Computed values

GaAlCaSe4 in Ama2 was studied in DFT (PBEsol), where its heat of formation equals -1.09 eV/atom.